Simulation summary

| crystal | method | remark | result |
|---|---|---|---|
| LaZn4 on GaN(000-1) | r²SCAN with HSE06 band edges | this method failed its lab check | Schottky barrier Φ_n 1.24 eV; Schottky barrier Φ_p 1.91 eV |
| CdS1−xSex (x = 0.4375)–CdSe heterointerface, strained to GaSb (001) | HSE06 with spin–orbit coupling | - | conduction band offset ΔE_c (positive if lower in the first layer) -0.063 eV; valence band offset ΔE_v (positive if lower in the second layer) -0.183 eV; calculated E_g(first layer) 1.634 eV; calculated E_g(second layer) 1.388 eV |
| RhTe(10-10) with a ScAl3(110) overlayer | r²SCAN+rVV10 | - | ideal work of separation (W_sep) 2.11 J/m2; minimum atom–atom distance between film and substrate 2.66 Å; contact potential difference V_CPD -1.28 eV |
| SrSiO3(10-1)/hexagonal CdS(11-20) interface | r²SCAN+rVV10 with HSE06 band edges | - | valence band offset ΔE_v (positive if lower in the substrate) -2.12 eV; conduction band offset ΔE_c (positive if lower in the substrate) 2.15 eV |
| Zr/InAs(110) contact | r2SCAN | - | areal energy density of the interface -1.55 J/m2 |
| LaPd3/CdSe(0001) contact | r²SCAN with HSE06 band edges | this method failed its lab check | Schottky barrier Φ_n -0.39 eV; Schottky barrier Φ_p 1.81 eV |
| LaOF(100) with a NdB6(111) overlayer | r²SCAN+rVV10 | this method failed a lab check: work of separation | ideal work of separation (W_sep) 0.76 J/m2 |
| In0.8125Al0.1875As0.0625P0.9375/In0.6875Ga0.3125As0.125P0.875 on GaAs(110) | HSE06 with spin–orbit coupling | - | conduction band offset ΔE_c (positive if lower in the first layer) -0.147 eV; valence band offset ΔE_v (positive if lower in the second layer) -0.106 eV; calculated E_g(first layer) 1.771 eV; calculated E_g(second layer) 1.518 eV |
| P63/mmc RhTe(10-10) on Fd-3m C(110) | r²SCAN+rVV10 | - | minimum atom–atom distance between film and substrate 2.08 Å |
| bilayer SbAsO4 | r²SCAN+rVV10 | this method failed a lab check: normal stiffness | perpendicular interlayer spring constant per unit area (k_⊥) 101.6 GPa/nm |
| P3121 Te(10-10) on P21/c ZrO2(110) | r²SCAN+rVV10 | - | ideal work of separation (W_sep) 0.44 J/m2; minimum atom–atom distance between film and substrate 2.64 Å; dipole-induced potential shift at the interface 0.05 eV |
| PbHf0.75Ti0.25O3/Ba0.5Ca0.5Hf0.25Sn0.75O3 on PbHf0.75Ti0.25O3(001) | a dielectric-dependent hybrid with spin–orbit coupling | - | valence band offset ΔE_v (positive if lower in the second layer) 1.508 eV; calculated E_g(first layer) 3.374 eV; calculated E_g(second layer) 5.031 eV |